Computed values

Calculations on GaCuSeTe (Cc, No. 9) (+1% biaxial strain in the (100) plane) with PET-OMAD-S (machine-learned potential) yield a volume of 24.4 Å³ per atom. Calculations on CoIrSi₂ (Pmn2₁, No. 31) with DFT (PBE) yield a volume of 13.1 Å³ per atom. Calculations on Co₃HfP₂ (P6/mmm, No. 191) with PET-OMat-S (machine-learned potential) yield a volume of 12.3 Å³ per atom. With DFT (PBE), we obtain for Cu₃AgO₂ (R3̄m, No. 166) a volume of 14.8 Å³ per atom. Calculations on V₂CO (R3̄m, No. 166) (-1% biaxial strain in the (0001) plane) with DFT (PBEsol) yield a volume of 9.0 Å³ per atom. Calculations on SnIn₂La (P4/mmm, No. 123) (+1.5% biaxial strain in the (110) plane) with DFT (PBE) yield a volume of 28.2 Å³ per atom. Calculations on CdZn3SeTe3 (P3m1) (at 1.5 GPa) with DFT (PBEsol) yield a volume of 27.2 Å³ per atom. Calculations on Al₄Cu₁₅ (P4/mmm, No. 123) with DFT (PBE) yield a volume of 12.8 Å³ per atom.